{"formula": "BiSbTe3", "case": "sheet", "xc": "PBE0@PBE", "ionisation energy [eV]": 5.76}
{"formula": "TiS2", "case": "sheet, on the lattice of TiSe2", "xc": "DFT (PBEsol)", "ionisation energy [eV]": 6.13}